Within PBEsol, cubic NiAl7 (Fm-3m) (lattice fixed to that of TiAl7) is found to have a calculated band gap Eg of 0.00 eV. Within HSE06, monoclinic ordered Rb0.5Li0.5TlBr0.5Cl1.5 (Pm) is found to have a calculated band gap Eg of 4.16 eV. Within SCAN+rVV10, tetragonal K2BeO2 (I4/mmm) is found to have a calculated band gap Eg of 3.23 eV. trigonal ordered RuSi0.5Ge1.5 (P3m1) (lattice fixed to that of Sn2SiGe3) was studied in r2SCAN, where its calculated band gap Eg equals 0.00 eV. Within TASK, BeCdSn2P4 (I-4) is found to have a calculated band gap Eg of 1.51 eV. Within mBEEF, rhombohedral MgLaAg2 (R-3m) is found to have a calculated band gap Eg of 0.00 eV. Within r2SCAN, tetragonal Pt2AuAl (P4/mmm) (lattice fixed to that of Pt2CuAl) is found to have a calculated band gap Eg of 0.00 eV. Within HSE06, trigonal ordered Rb0.5Na0.5ZnP (P-3m1) is found to have a calculated band gap Eg of 1.66 eV. Within rSCAN, tetragonal NiRh2Ga3 (P4/mmm) (lattice fixed to that of IrRh2Ga3) is found to have a calculated band gap Eg of 0.00 eV. double perovskite Ba2ScNbO6 (Fm-3m) was studied in rSCAN, where its calculated band gap Eg equals 3.23 eV. monoclinic Pb2HgSn3Se6 (C2/m) was studied in LDA (remark: doubtful: the gap is so narrow that the bands may be crossed or inverted), where its calculated band gap Eg equals 0.04 eV. TiWVC3 (P3m1) was studied in r2SCAN, where its calculated band gap Eg equals 0.00 eV. CdAs2 (I4122) (-2.4% uniaxial strain along [110], other dimensions held) was studied in LDA (remark: doubtful: the gap is so narrow that the bands may be crossed or inverted), where its calculated band gap Eg equals 0.09 eV. In experiments on unstrained CdAs2 (I4122), the band gap is 1.0 eV (298 K). Within HSE06+D3(BJ), trigonal Pb2TiS3Se3 (P3m1) is found to have a calculated band gap Eg of 0.38 eV. Rh2In3Sn (Fmm2) was studied in PBEsol+DMFT, where its calculated band gap Eg equals 0.00 eV. Ti2WMoS2Se6 (Pmm2) (-2% biaxial strain in the (010) plane) was studied in HSE06+D3(BJ), where its calculated band gap Eg equals 0.00 eV. Within r2SCAN, tetragonal ZrNi2Cu (I4/mmm) is found to have a calculated band gap Eg of 0.00 eV. Within HSEsol, rhombohedral ordered Si0.25Ge0.75 (R-3m) is found to have a calculated band gap Eg of 0.91 eV. Within HISS, tetragonal FeRh3Al2 (P4/mmm) is found to have a calculated band gap Eg of 0.00 eV. Within B3LYP, CTe2 (Pa-3) (at 3 GPa) is found to have a calculated band gap Eg of 1.57 eV. NaMoTl2F6 (Fm-3m) (+1% biaxial strain in the (111) plane) was studied in DD-r2SCANH, where its calculated band gap Eg equals 4.56 eV. Within HSE06, ScGaAlN3 (P63mc) is found to have a calculated band gap Eg of 4.19 eV. Within r2SCAN, α-BiFeO3 (-0.5% [0001] uniaxial strain) is found to have a calculated band gap Eg of 1.91 eV. Within r2SCAN, Ag2VPO6 (C2/m) (at 4 GPa) is found to have a calculated band gap Eg of 1.95 eV. monoclinic Si (P21/m) was studied in PBEsol, where its calculated band gap Eg equals 0.16 eV. Experimentally, Si (diamond-type) has a band gap of 1.1 eV (indirect). monoclinic Ag2SnPbBr6 (Cm) ((001)-plane biaxial strain: -1%) was studied in B1WC, where its calculated band gap Eg equals 3.46 eV. Within HSE06, Ca2Y2AgAuTe6 (Amm2) is found to have a calculated band gap Eg of 1.32 eV. monoclinic V3S3SeTe2 (Cm) was studied in HSE06+D3(BJ), where its calculated band gap Eg equals 0.46 eV. monoclinic ordered Na1.5Rb0.5AgBi (Pm) was studied in HSE06, where its calculated band gap Eg equals 0.70 eV. hexagonal ordered Ba2.5Sr0.5BPO3 (P-6m2) was studied in HISS, where its calculated band gap Eg equals 2.79 eV. Within GW (G0W0@r2SCAN), trigonal NaCaLaBr6 (P3) (lattice fixed to that of NaSrLaBr6) is found to have a calculated band gap Eg of 6.47 eV. hexagonal BaNiO3 (P63mc) (+2% (0001) biaxial strain, out-of-plane dimension fixed) was studied in HSE06, where its calculated band gap Eg equals 3.16 eV.